Simulation summary

We ran Stillinger-Weber (force field) on Hg5 Se2 Te4 Zn1 (space group No. 8) (under an applied pressure of 2 GPa) (remark: without LO-TO splitting) and found that its maximum zone-center phonon frequency (no LO-TO splitting) is 297 cm-1.

We ran PBEsol on Ba1 Ca1 Se4 Sr2 (space group No. 10) (-1% uniaxial strain parallel to [100]) (remark: without LO-TO splitting) and found that its maximum zone-center phonon frequency (no LO-TO splitting) is 187 cm-1.